First-principles data

| crystal | space group | functional | Voigt–Reuss–Hill shear modulus [GPa] | E_VRH [GPa] | highest Γ-point phonon frequency of the simulation cell [1/cm] | Voigt-Reuss-Hill Poisson ratio ν_VRH |
|---|---|---|---|---|---|---|
| MgBiSbF₈ | Cm | rVV10 | 22.82 | 61.28 | 522.1 | 0.343 |